DFT results

1. hydroxylated (001) surface of anatase TiO<sub>2</sub> with 4.7 terminal OH groups per nm², surface Ti atom (bonded to 5 O, and to N of the adsorbate; 1.4 Å below the adsorbate-free surface's top heavy atom) beside reacted Hf(NMe2)4 (turned into C8H25HfN4 (with H from the slab, on O and Ti)), surface coverage 0.78 nm⁻²: PBEsol ΔSCF on r²SCAN+rVV10 geometries (remark: its lab check passed, but had no case like this; the real surface's full reconstruction is left out; its calibration, in a metal, may not carry over; other products may be lower; less sure, as electrons probably drifted into a level that the hole pulls down; less sure for a transition metal in a compound) Ti 2p3/2 BE (vs. E<sub>vac</sub> of the adsorbate-free surface, one-point calibration to experiment) 462.75 eV
2. the gas-phase protolysis Pt(MeCp)(CH3)3 + HN(CH3)2 → Pt(N(CH3)2)(MeCp)(CH3)2 + CH4: PW6B95-D3(BJ)//ωB97X-D3(BJ) (remark: the same calculation in ωB97M-V missed its lab check on transition metals' reaction enthalpies) Δ<sub>r</sub>H(298 K) 16.9 kJ mol⁻¹
3. a-HfO<sub>2</sub>/a-In<sub>2</sub>O<sub>3</sub> stack, In atom (bonded to 5 O at 2.09 to 2.19 Å; 2.6 Å from the defect's centre; 2.4 Å into the amorphous In2O3 from the interface) at an O vacancy with added 2 H (charge +4; 2.1 Å into the amorphous In2O3 from the interface) in a stack: PBEsol ΔSCF on HSE06 geometries (remark: atoms' shifts narrowly missed their lab check; one small model of the interface; the passivant doesn't stay bonded at the defect) In 3d BE shift vs. the same atom without the defect 0.71 eV, In 3d ΔBE, initial-state part (with defect minus without, same atom) 0.74 eV, final-state contribution to the In 3d core-level shift relative to the same atom without the defect -0.03 eV
4. surface reaction Ir(CH<sub>2</sub>CHCH<sub>2</sub>)(CO)_ads → Ir(CH<sub>2</sub>CHCH<sub>2</sub>)_ads + CO_ads over Ir(211): harmonic transition-state theory on optB88-vdW//rev-vdW-DF2 (remark: the same calculation in rev-vdW-DF2 missed its lab check on barriers) 200 °C forward rate constant, log10(k/s⁻¹) 5.6, 300 °C forward rate constant, log10(k/s⁻¹) 6.8, 400 °C forward rate constant, log10(k/s⁻¹) 7.7, log₁₀(k_−1/s⁻¹), reverse step, per site with θ = 1 for each reacting adsorbate, T = 300 °C 5.1
5. ZB GaAs, W<sub>i</sub>, ground-state structure at each charge state q: r2SCAN meta-GGA relaxation volume ΔV<sub>rel</sub> of the 0 charge state 7.9 Å3, dE_f/dε for biaxial strain in the (001) plane, tension positive, q = 0 -41 meV/%, strain derivative of the defect formation energy under uniaxial tension along [110], charge state 0 -20 meV/%
6. bare C54-TiSi2(001), etch step CCl4(g) → CCl (on 2 Si and 1 Ti) + Cl (on 1 Si and 1 Ti) + 2 Cl (each on 1 Ti) (CCl4 breaking its C-Cl bond), 1.57 nm² cell: r²SCAN+rVV10 (remark: not checked against measurements; the surface is metastable, as it has a lower form) ΔE<sub>rxn</sub> (separated reactants → product) -8.27 eV
7. gaseous HfCpBr, name: bromo(cyclopentadienyl)hafnium: binary-encounter-Bethe (BEB) theory on Hartree-Fock orbitals with an ωB97M-V threshold (remark: not checked against measurements; Hartree-Fock's electronic state may differ from DFT's; a ground state's spin is unsure; spin-contaminated) total electron-impact ionization cross section Q<sub>ion</sub>(8 eV) 0.509 Å², total electron-impact ionization cross section Q<sub>ion</sub>(10 eV) 1.37 Å², total electron-impact ionization cross section Q<sub>ion</sub>(12 eV) 2.93 Å², total electron-impact ionization cross section Q<sub>ion</sub>(15 eV) 5.65 Å², total electron-impact ionization cross section Q<sub>ion</sub>(20 eV) 9.92 Å², total electron-impact ionization cross section Q<sub>ion</sub>(30 eV) 15.4 Å²
8. hydrogen-passivated silicon (110) surface, reaction GaCH3(g) + H* → GaH(CH3)* (insertion in a surface bond) at a surface Si atom, simulation cell of area 1.25 nm²: transition-state theory on RPBE//r²SCAN+rVV10 (remark: not checked against measurements) base-10 logarithm of the forward reaction rate (s⁻¹ per vacant site) for the gaseous reactant at 1 Torr and 400 °C -5.1, base-10 logarithm of the forward reaction rate (s⁻¹ per vacant site) for the gaseous reactant at 1 Torr and 600 °C -3.4, base-10 logarithm of the forward reaction rate (s⁻¹ per vacant site) for the gaseous reactant at 1 Torr and 800 °C -2.2, base-10 logarithm of the forward reaction rate (s⁻¹ per vacant site) for the gaseous reactant at 1 Torr and 1000 °C -1.4
9. amorphous InGaZnO<sub>4</sub> with a surface OH density of 6.9 nm⁻², surface Ga atom (bonded to 3 O, and to N of the adsorbate; 1.0 Å below the adsorbate-free surface's top heavy atom) beside the adsorbed product of the step O-H* + Ti(NMe2)4 → O-Ti(NMe2)3* + HNMe2, surface coverage 0.86 nm⁻²: r²SCAN ΔSCF on r²SCAN+rVV10 geometries (remark: its lab check passed, but had no case like this; one small patch, and a learned potential made the glass; the surface is metastable, as it has a lower form; the product may have lower forms) Ga 2p3/2 CLS relative to the substrate component 0.20 eV, Ga 2p3/2 XPS shift due to initial-state effects, measured from the substrate's own peak 0.02 eV, Ga 2p3/2 core-level shift from the substrate line (final-state part only) 0.18 eV
10. a single Cu adatom on one layer of pseudomorphic W on Ta(110): transition-state theory on PBEsol with r²SCAN+rVV10's prefactor (remark: not checked against measurements; the added element's arrangement is assumed) adatom hop rate per path along the easy diffusion direction at 25 °C 1.2e+06 s⁻¹, adatom hop rate per path along the easy diffusion direction at 100 °C 2.1e+07 s⁻¹, adatom hop rate per path along the easy diffusion direction at 250 °C 5.5e+08 s⁻¹, adatom hop rate per path along the easy diffusion direction at 400 °C 3.3e+09 s⁻¹
11. CH<sub>3</sub>CH(ads) → CH<sub>3</sub>C(ads) + H(ads) on Si-terminated NbSi<sub>2</sub>(10-12): r²SCAN+rVV10//rev-vdW-DF2 (remark: not checked against measurements) Δ<sub>r</sub>E for separately adsorbed species -0.22 eV
12. gaseous CH3C(CH3)NH, 10 Pa in 100 Pa N<sub>2</sub>: unimolecular rate theory on ωB97M(2)//PBE0-D3(BJ) (remark: the same calculation in ωB97M-V missed its lab check on main-group rates; faster routes may be missing) log k upper limit (base 10, k in s⁻¹) for total one-step unimolecular decomposition at 100 °C -33.7, log k upper limit (base 10, k in s⁻¹) for total one-step unimolecular decomposition at 200 °C -22.6, log k upper limit (base 10, k in s⁻¹) for total one-step unimolecular decomposition at 300 °C -15.4, log k upper limit (base 10, k in s⁻¹) for total one-step unimolecular decomposition at 400 °C -10.3, conservative (lower-bound) decomposition temperature, total one-step unimolecular rate of 0.01 s⁻¹ 675 °C